Formula  Symmetry  System  Theory  Remark  Principal value of A(⁶⁹Ga) closest to zero [MHz]  Middle principal value of A(⁶⁹Ga) by magnitude [MHz]  Largest-magnitude principal value of the ⁶⁹Ga hyperfine tensor [MHz]
wurtzite gallium mononitride  P6<sub>3</sub>mc  substitutional Si impurity at the Ga site paired with a substitutional Mn impurity at the Ga site (Si<sub>Ga</sub>–Mn<sub>Ga</sub>), charge 0, spin 5/2, about Cs symmetry, nucleus: Ga with 4 N at 1.91 to 1.97 Å, 3.19 Å from the atom with the most spin, mean of 2 alike  DFT-HSE06  the isotropic part lacks core polarization  6.84  7.55  9.08